Simulation summary

Ga$_3$Al$_3$P$_4$As$_2$ [P3m1, no. 156], neutral V$_{Ga}$ (site 1 of 3), 48-atom supercell, referenced to the pure elements by r²SCAN+D3(BJ) (remark: doubtful: it includes the strain energy of another functional's geometry) → formation energy 4.8 eV